crystal	space group	method	transverse sound velocity vt of the polycrystalline aggregate [km/s]	elastic Debye temperature θD [K]
AgAuMgY	I4/mmm, no. 139	MACE-MPA-0 (machine-learned potential)	1.776	214.1
Cd2Hg2S2SeTe	Amm2, no. 38	Stillinger-Weber (force field)	1.917	210.7
CoFePd4Pt3	Cm, no. 8	MACE-MPA-0 (machine-learned potential)	2.256	307.3
Mg4O16Te3W	C2, no. 5	PET-OMat-S+D3(BJ) (machine-learned potential)	3.650	540.2
IrNi2V3	C2/m, no. 12	SevenNet-0 (machine-learned potential)	2.180	314.8
Mg3Pb4Se7	C2/m, no. 12	GGA-PBEsol	2.047	231.6
La2Y2SnGeO	Cmcm	SevenNet-0 (machine-learned potential)	1.705	193.3
Ca3HfO8Sr3	C2/m, no. 12	MACE-MPA-0 (machine-learned potential)	3.549	462.0
Pd2SnTi2	R-3m, no. 166	GGA-PBEsol	1.767	235.8
Ir4NiPt3Rh6	P1, no. 1	PET-OMat-S (machine-learned potential)	2.853	389.9
C8CrMo4NbW2	Cm, no. 8	MACE-MPA-0 (machine-learned potential)	4.019	615.8
Hg3SSe3Te2Zn3	Cm, no. 8	Stillinger-Weber (force field)	1.857	207.4